DFT results

When the SrGa₄ (112)/MoP (101̄0) interface is calculated with r2SCAN+rVV10, the work of interfacial separation is 1.91 J m⁻², the closest atomic contact across the interface is 2.38 angstrom and the contact potential is -1.56 eV. We ran r2SCAN+rVV10 on the Sc₅Si₃ (0001)/CaF₂ (111) interface (remark: this method failed a lab check: work of separation) and found that its work of interfacial separation is 0.80 J m⁻². When Co (0001) on top of Y₂SiO₅ (001) is calculated with r2SCAN+rVV10 (remark: this method failed a lab check: a work of adhesion's change between two substrates), the work of separation (WoS) is 1.05 J m⁻², the work of adhesion W_ad (at most 2γ_metal) is 1.05 J m⁻² and the Young's contact angle is 126 degrees. When the Cu₂CdSiTe₄ (001)/As₂O₅ (100) interface is calculated with r2SCAN+rVV10, the work of interfacial separation is 1.16 J m⁻², the closest atomic contact across the interface is 1.91 angstrom and the interface dipole is -2.29 eV. When the ThN (100)/MgSc₂S₄ (110) interface is calculated with r2SCAN+rVV10 (remark: this method failed a lab check: work of separation), the work of interfacial separation is 1.30 J m⁻². We ran r2SCAN+rVV10 on the SrZn₂As₂ (101̄1)/SrAs (101̄0) interface and found that its work of interfacial separation is 1.05 J m⁻², its closest atomic contact across the interface is 3.00 angstrom and its interface dipole is 0.58 eV. When P-62m TaN(10-10) on P-1 Ca2V2O7(001) is calculated with r2SCAN+rVV10 (remark: this method failed a lab check: work of separation), the work of interfacial separation is 2.62 J m⁻². We ran r2SCAN+rVV10 on P63/mmc Be(0001) on I-42d AgGaTe2(110) (remark: this method failed a lab check: work of separation) and found that its work of interfacial separation is 0.86 J m⁻². We ran r2SCAN+rVV10 on the Sm (0001)/CaS (100) interface (remark: this method failed a lab check: work of separation) and found that its work of interfacial separation is 1.00 J m⁻². When the NiS (022̄1)/Ca₃PN (110) interface is calculated with r2SCAN+rVV10 (remark: this method failed a lab check: work of separation), the work of interfacial separation is 1.37 J m⁻². When Tl(0001) on TaN-ended TaN(11−21) (ε-TaN structure) is calculated with r2SCAN+rVV10, the work of separation (WoS) is 1.46 J m⁻², the work of adhesion W_ad (at most 2γ_metal) is 0.94 J m⁻², the Young's contact angle is 0 degrees and the interfacial distance is 2.34 angstrom. When Cu (111) on top of B-terminated ScB₂ (0001) is calculated with r2SCAN+rVV10, the work of separation (WoS) is 4.26 J m⁻², the work of adhesion W_ad (at most 2γ_metal) is 3.71 J m⁻², the Young's contact angle is 0 degrees and the interfacial distance is 1.77 angstrom. We ran r2SCAN+rVV10 on Fm-3m Cu(100) on Pm-3m TbMg(100) and found that its work of interfacial separation is 2.71 J m⁻², its closest atomic contact across the interface is 2.59 angstrom and its contact potential is 1.66 eV. We ran r2SCAN+rVV10 on the Ag₂F (011̄1)/TiB (001) interface and found that its work of interfacial separation is 3.51 J m⁻², its closest atomic contact across the interface is 1.97 angstrom and its contact potential is 0.94 eV. When the RbTmO₂ (0001)/BaNiO₃ (101̄0) interface is calculated with r2SCAN+rVV10, the work of interfacial separation is 0.56 J m⁻², the closest atomic contact across the interface is 2.58 angstrom and the interface dipole is -1.25 eV. We ran r2SCAN+rVV10 on Pm-3m NiAl(111) on R-3m Bi2Te3(0001) (remark: this method failed a lab check: work of separation) and found that its work of interfacial separation is 1.20 J m⁻². We ran r2SCAN+rVV10 on the Co₂MnSi (110)/KNbO₃ (010) interface (remark: this method failed a lab check: work of separation) and found that its work of interfacial separation is 1.13 J m⁻². When the Mo₅Si₃ (101)/MoC (112̄0) interface is calculated with r2SCAN+rVV10, the work of interfacial separation is 4.86 J m⁻², the closest atomic contact across the interface is 2.08 angstrom and the contact potential is 0.16 eV. We ran r2SCAN+rVV10 on the CdTe (110)/Ag₂GeS₃ (100) interface and found that its work of interfacial separation is 0.21 J m⁻², its closest atomic contact across the interface is 2.78 angstrom and its interface dipole is -0.40 eV. We ran r2SCAN+rVV10 on the InP (110)/BaSiO₃ (001) interface and found that its work of interfacial separation is 0.47 J m⁻², its closest atomic contact across the interface is 2.19 angstrom and its interface dipole is 1.51 eV. When the ThOSe (001)/AlAs (100) interface is calculated with r2SCAN+rVV10, the work of interfacial separation is 0.98 J m⁻², the closest atomic contact across the interface is 2.59 angstrom and the interface dipole is -0.45 eV. When the YIr₂ (100)/Y₃TaO₇ (010) interface is calculated with r2SCAN+rVV10 (remark: this method failed a lab check: work of separation), the work of interfacial separation is 2.19 J m⁻². We ran r2SCAN+rVV10 on the Ga₄GeO₈ (201̄)/SrS₂ (100) interface and found that its work of interfacial separation is 0.49 J m⁻², its closest atomic contact across the interface is 2.36 angstrom and its interface dipole is 1.08 eV. We ran r2SCAN+rVV10 on the CaCd₂As₂ (0001)/AcCl₃ (101̄0) interface and found that its work of interfacial separation is 0.34 J m⁻², its closest atomic contact across the interface is 2.93 angstrom and its interface dipole is -0.52 eV.